Simulation summary

Compound & Symmetry & Case & Functional & Remark & Result \\
\hline
spinel Ni$_{2}$GeO$_{4}$ & - & H dopant on an O site, on 1 of 16 sublattice sites & DFT-HSE06 & - & theoretical largest eigenvalue gap in the neighborhood of the Fermi level 2.095 eV; theoretical energy gap between occupied and unoccupied states 2.095 eV; total spin magnetic moment of the cell 15 μB; highest spin magnetic moment among all atomic sites 1.718 μB \\
Hf$_{3}$PtS$_{8}$ (hafnium platinum sulfide) & P2/m & - & rVV10 & without LO-TO splitting & maximum zone-center phonon frequency (no LO-TO splitting) 330 cm-1 \\
CdSbO$_{2}$Cl & P2$_{1}$/m & (010)-oriented surface, 12.0-Å-thick slab & DFT-HSE06 & - & specific surface energy 0.41 J/m² \\
Ba$_{3}$Bi$_{2}$S$_{8}$ (barium bismuth sulfide) & P$\bar{3}$m1 & - & DFT-HSE06 & - & calculated density 4.621 g cm⁻³; ⟨d$_{NN}$⟩ 2.568 Å; a 7.041 Å; c 9.092 Å; average distance from Bi to its 4 nearest neighbors 2.404 Å \\
Nb-Cu compound NbCu$_{2}$ & P6/mmm & (11$\bar{2}$0)-oriented surface, 6.4-Å-thick slab & r2SCAN+SOC & - & vacuum work function 4.79 eV \\
HgSnSe (mercury tin selenide) & P3m1 & Ga dopant on a Sn site, on 1 of 9 sublattice sites & DFT-HSE06 & - & theoretical energy gap between occupied and unoccupied states 0.000 eV \\
Hf-Pt-Pb compound HfPt$_{5}$Pb$_{2}$ & I4/mmm & - & DFT-HSE06 & doubtful: the cell and its end members may not have kept one structure & excess enthalpy over a mechanical mixture of Pm$\bar{3}$m Hf$_{3}$Pb and Pm$\bar{3}$m Pt$_{3}$Pb -170.9 meV atom⁻¹ \\
NiAs-type NbS & - & - & DFT-PBEsol & - & E$_{f}$ -1.12 eV/atom \\
ordered Hf$_{0.5}$Zr$_{1.5}$S$_{3}$ & C2/m & (010)-oriented surface, 21.3-Å-thick slab & SG4 & - & vacuum work function 3.91 eV \\
CdGePAs & Cc & - & DFT (LDA) & doubtful: the gap is so narrow that the bands may be crossed or inverted & theoretical electronic band gap 0.10 eV \\
V$_{2}$MoB$_{4}$ (vanadium molybdenum boride) & Immm & (100)-oriented surface, 6.0-Å-thick slab & DFT-r2SCAN & - & ⟨d$_{NN}$⟩ 1.960 Å; extent of the slab's atomic coordinates along the surface normal 4.588 Å; separation of the closest pair of atoms 1.738 Å \\
PbI2 & P3m1 & sheet, 1 layer & PET-OMat-S (machine-learned potential) & doubtful: it includes the strain energy of another functional's geometry & E$_{f}$ -0.80 eV/atom \\